With r²SCAN+rVV10, we obtain for tetragonal AlGeO6Ta in No. 102 a bulk modulus of 251 GPa.